First-principles data

orthorhombic Ca2GeSe4 (Ama2, orthorhombic) / GGA-PBEsol (remark: without LO-TO splitting) / top optical phonon 286 cm-1
HfTiZnIn (P4mm), +2.4% biaxial strain in the (001) plane / r2SCAN meta-GGA (remark: without LO-TO splitting) / top optical phonon 222 cm-1
cubic In4Ni3Cu (Im-3m, cubic) / r2SCAN meta-GGA (remark: without LO-TO splitting) / top optical phonon 198 cm-1
zincblende BeS (F-43m, cubic), under uniaxial strain of -2% in the [110] direction / r2SCAN meta-GGA (remark: without LO-TO splitting) / top optical phonon 574 cm-1
monoclinic ZnCdMg2Se4 (Cm, monoclinic) / MACE-MPA-0 (machine-learned potential) (remark: without LO-TO splitting) / top optical phonon 273 cm-1
CaO2 (Pna21), -3% biaxial strain in the (001) plane, other dimensions held / GGA-PBEsol (remark: without LO-TO splitting) / top optical phonon 906 cm-1
hexagonal SnCuY (P63mc, hexagonal) / r2SCAN meta-GGA (remark: without LO-TO splitting) / top optical phonon 195 cm-1
monoclinic Ga3GeCN3 (Pm, monoclinic) / GGA-PBEsol (remark: without LO-TO splitting) / top optical phonon 736 cm-1
hexagonal Cu3Fe3Sb2As (P-6, hexagonal) / PET-OMat-S (machine-learned potential) (remark: not the ground state; without LO-TO splitting) / top optical phonon 242 cm-1
rhombohedral ordered Mg0.6Hg0.4Te (R3m, rhombohedral) / GGA-PBEsol (remark: without LO-TO splitting) / top optical phonon 267 cm-1
tetragonal AuTiZr (I4mm, tetragonal) / HSE06 hybrid DFT (remark: without LO-TO splitting) / top optical phonon 274 cm-1
orthorhombic Hg2BeTe3 (Cmc21, orthorhombic) / GGA-PBEsol (remark: without LO-TO splitting) / top optical phonon 448 cm-1
tetragonal ZnPt3V2 (P4/mmm, tetragonal), under uniaxial strain of -1.5% in the [001] direction / HSE06 hybrid DFT (remark: without LO-TO splitting) / top optical phonon 316 cm-1
monoclinic CaSrBa2S4 (P2/m, monoclinic) / r2SCAN meta-GGA (remark: without LO-TO splitting) / top optical phonon 252 cm-1
Sr2AlNbO6 (Fm-3m), +1% biaxial strain in the (111) plane / GGA-PBEsol (remark: without LO-TO splitting) / top optical phonon 821 cm-1
orthorhombic WTa2Ge6 (C222, orthorhombic) / GGA-PBEsol (remark: without LO-TO splitting) / top optical phonon 259 cm-1
rhombohedral Nb2B (R3m, rhombohedral) / GGA-PBEsol (remark: without LO-TO splitting) / top optical phonon 872 cm-1
monoclinic Gd2Si2O7 (C2/m, monoclinic), pressure: 5 GPa / GGA-PBEsol (remark: without LO-TO splitting) / top optical phonon 1058 cm-1
tetragonal CdHg4S3Se2 (I4mm, tetragonal) / SevenNet-0 (machine-learned potential) (remark: without LO-TO splitting) / top optical phonon 240 cm-1
hexagonal Mn2CuAgO4 (P-6m2, hexagonal) / GGA-PBEsol (remark: not the ground state; without LO-TO splitting) / top optical phonon 645 cm-1
monoclinic Al6WNbNi4 (C2/m, monoclinic), at the lattice parameters of Ti4NbWAl6 / r2SCAN meta-GGA (remark: without LO-TO splitting) / top optical phonon 344 cm-1
rhombohedral La2OSeF2 (R-3m, rhombohedral) / r2SCAN meta-GGA (remark: without LO-TO splitting) / top optical phonon 508 cm-1
monoclinic WLuN3 (P21/m, monoclinic) / GGA-PBEsol (remark: without LO-TO splitting) / top optical phonon 940 cm-1
LuMgNO (P4/mmm), on the lattice of LuFeNO / HSE06 hybrid DFT (remark: without LO-TO splitting) / top optical phonon 591 cm-1
tetragonal ZrSc2MgO (P4/mmm, tetragonal) / r2SCAN meta-GGA (remark: without LO-TO splitting) / top optical phonon 454 cm-1
tetragonal InLiHf2 (P4/mmm, tetragonal) / HSE06 hybrid DFT (remark: without LO-TO splitting) / top optical phonon 449 cm-1
Ca4Bi6O13 (Amm2), at 20 GPa / GGA-PBEsol (remark: without LO-TO splitting) / top optical phonon 748 cm-1
monoclinic Sn4PbS5 (C2/m, monoclinic) / GGA-PBEsol (remark: without LO-TO splitting) / top optical phonon 217 cm-1
tetragonal ZnRb2GeSe4 (I-42m, tetragonal), biaxial ε_∥ = -3%, (100) plane / GGA-PBEsol (remark: without LO-TO splitting) / top optical phonon 284 cm-1
monoclinic AlNiF6 (C2/m, monoclinic) / r2SCAN+rVV10 (remark: without LO-TO splitting) / top optical phonon 685 cm-1
trigonal ZnCd5S2Te4 (P3m1, trigonal) / GGA-PBEsol (remark: without LO-TO splitting) / top optical phonon 302 cm-1
Li2TeIBr5 (Cm), -1% uniaxial strain along [100] / HSE06+D3 (remark: without LO-TO splitting) / top optical phonon 266 cm-1